First-principles data

When the etch step (*O)2SiF2 + HF(g) → (*O)SiF3 + *OH (HF breaking the Si-O back bond; once the site has reacted with 1 HF) on α-cristobalite SiO2(101) with 4.9 single silanols per nm² (1.63 nm² cell) is calculated with r2SCAN+rVV10 (remark: not checked against measurements), the adsorption energy of the reactant in the initial state, negative when bound is -0.67 eV, the ΔE_rxn (separated reactants → product) is -0.33 eV and the ΔE_rxn (separated reactants → product, most favourable site found) is -0.50 eV.